- Ag2Al in C2/c, No. 15, (0 0 1)-oriented surface, 11.5 Å film: r2SCAN+rVV10 DOS within ~0.2 eV of EF 0.279 states/eV per atom